formula & system & functional & C-C bond length within the adsorbate [Å] \\
\hline
Al(Me-amd) adsorbed on Ru(10-15) & Me-amd: N,N'-dimethylacetamidinate & rev-vdW-DF2 & 1.50 \\